Compound; Space group; Case; Functional; Remark; Result
Ru5Ir6Co; Immm; -; r2SCAN meta-GGA; -; "lattice constant a 3.792 Å; lattice constant b 7.605 Å; lattice constant c 11.39 Å; density 17.36 g/cm³; mean distance to the nearest neighbour 2.668 Å; mean distance from Ir to its 12 nearest neighbours 2.685 Å"
HfZrTa2Ge2; I4mm; W substituting for Ta, 1 in 10; HSE06 hybrid DFT; -; density of states within about 0.4 eV of the Fermi level 0.301 states/eV per atom
Au2 Ga2 Hf1 La1; P6̄m2; -; HSE06 hybrid DFT; doubtful: it includes the strain energy of another functional's geometry; formation energy -0.72 eV/atom
D022 TiAl₃; I4/mmm; Ta substitutional on Ti, 1-in-9 replacement; DFT (PBEsol); -; "lattice constant a 3.814 Å; lattice constant c 8.565 Å; mean distance from the doped site to its 12 nearest neighbours 2.820 Å; change in volume per atom 0.012 %"
Hf6 N7 Ti1; I4/mmm; C substitutional on N (site 3 of 4), 7.14% C doping; DFT (PBEsol); -; density of states within about 0.4 eV of the Fermi level 0.319 states/eV per atom
N1 O1 V16; Cmmm; -; DFT-LDA; -; density of states within about 0.4 eV of the Fermi level 0.997 states/eV per atom
O8 Si1 Sn6; I4̄m2; Pt substitutional on Sn, 1-in-12 replacement; HSE12; -; calculated gap between filled and empty levels 1.031 eV
Mo2 N4 Ru1 Ti1; P3̄m1; -; optB86b-vdW; -; density of states within about 0.4 eV of the Fermi level 0.641 states/eV per atom
Hf3 Ni1 Ru2; P4/mmm; -; DFT (PBEsol); -; volume 16.2 Å³/atom
As3 Ge1 Te3 Y8; R3̄m; neutral interstitial C atom, 30-atom supercell; DFT-LDA; -; density of states within about 0.4 eV of the Fermi level 0.345 states/eV per atom
Sc6 Se5 Si1; -; thin film exposing the (010) face, around 12 Å thick, {110} surface in the parent cubic setting, substitutional Al on the outermost Sc sites; DFT (PBEsol); -; work function 4.55 eV
YZr3N4; Pm-3m; neutral N vacancy (next to 6 Zr), 32-atom cell, from the pure elements; DFT (PBEsol); doubtful; formation energy 3.47 eV
C1 Si11; Pmm2; Sn substitutional on Si (site 5 of 7), 1-in-44 replacement; r2SCAN+SOC; doubtful: it includes the strain energy of another functional's geometry; substitution energy 0.92 eV
Pd2 Sb1 Ti1; P4/mmm; As substitutional on Sb, 1-in-8 replacement; rMS-RPBEl; doubtful: it includes the strain energy of another functional's geometry; substitution energy 0.05 eV
Ag1 Ni2 Sc1; P4/mmm; Lu substitutional on Sc, 12.5% Lu doping; rev-vdW-DF2; doubtful: differences from other cells or methods may come from unequal k-meshes, smearings or other settings; density of states within about 0.4 eV of the Fermi level 0.422 states/eV per atom
InMnVF6; P312; (11-20) surface, 5.5 Å film; HISS; doubtful: the cells may differ in a second way, such as a distortion that only some of them made, so their differences needn't come from the stated change; calculated band gap 4.68 eV